LaMg$_2$P$_2$ (P$\bar{3}$m1) was studied in phonons alone in PBEsol, at 300 K, where its electron λ$_{mfp}$(300 K) equals 6.6 nm.